DFT results

| Compound | Space group | System | Method | Remark | Calculated band gap [eV] | expt. |
|---|---|---|---|---|---|---|
| Cu2CdSiS4 | Pmn21 | -1.5% uniaxial strain along [010] | GW (G0W0 from r²SCAN) | doubtful: the differences between the cells may be largely numerical noise or rounding | 1.88 | unstrained Cu2CdSiS4 (orthorhombic, Pmn21): band gap = 2.45 eV |